DFT results

HNMe2 adsorbed on bare Mo(110), coverage 0.89 per nm², intact by vdW-DF2 → shortest N-Mo bond length between adsorbate and surface 2.45 angstrom